Calculated properties

gaseous WO3, name: tungsten trioxide
functional: ωB97M-V//ωB97X-D3(BJ)
O 2p share of the orbital emptied by vertical ionization: 98 %
root-mean-square radius of the orbital emptied by vertical ionization: 1.6 Å

gaseous Ge(OH)(dmap), name: (1-dimethylamino-2-propoxo)(hydroxo)germanium
functional: ωB97M-V//ωB97X-D3(BJ)
O 2p share of the orbital emptied by vertical ionization: 29 %
Ge 4p share of the orbital emptied by vertical ionization: 29 %
Ge 4s share of the orbital emptied by vertical ionization: 27 %
C 2p share of the orbital emptied by vertical ionization: 5 %
N 2p share of the orbital emptied by vertical ionization: 4 %
root-mean-square radius of the orbital emptied by vertical ionization: 1.9 Å

gaseous AlO(OH), name: hydroxooxoaluminium
functional: ωB97M-V//ωB97X-D3(BJ)
O 2p share of the orbital emptied by vertical ionization: 89 %
Al 3p share of the orbital emptied by vertical ionization: 9 %
root-mean-square radius of the orbital emptied by vertical ionization: 1.0 Å

gaseous cyclohexanone
functional: ωB97M-V//ωB97X-D3(BJ)
O 2p share of the orbital emptied by vertical ionization: 64 %
C 2p share of the orbital emptied by vertical ionization: 27 %
H 1s share of the orbital emptied by vertical ionization: 5 %
root-mean-square radius of the orbital emptied by vertical ionization: 1.6 Å

gaseous GeMe(OH)3, name: trihydroxy(methyl)germane
functional: ωB97M-V//ωB97X-D3(BJ)
O 2p share of the orbital emptied by vertical ionization: 69 %
C 2p share of the orbital emptied by vertical ionization: 24 %
root-mean-square radius of the orbital emptied by vertical ionization: 2.0 Å

gaseous Cu(OEt), name: ethoxocopper
functional: ωB97M-V//ωB97X-D3(BJ)
O 2p share of the orbital emptied by vertical ionization: 70 %
Cu 3d share of the orbital emptied by vertical ionization: 13 %
H 1s share of the orbital emptied by vertical ionization: 10 %
C 2p share of the orbital emptied by vertical ionization: 4 %
root-mean-square radius of the orbital emptied by vertical ionization: 1.4 Å

gaseous Al(O)Me, name: methyloxoaluminium
functional: ωB97M-V//ωB97X-D3(BJ)
O 2p share of the orbital emptied by vertical ionization: 86 %
Al 3p share of the orbital emptied by vertical ionization: 11 %
root-mean-square radius of the orbital emptied by vertical ionization: 1.1 Å

gaseous Cu(OtBu), name: (tert-butoxo)copper
functional: ωB97M-V//ωB97X-D3(BJ)
O 2p share of the orbital emptied by vertical ionization: 70 %
Cu 3d share of the orbital emptied by vertical ionization: 12 %
C 2p share of the orbital emptied by vertical ionization: 11 %
root-mean-square radius of the orbital emptied by vertical ionization: 1.4 Å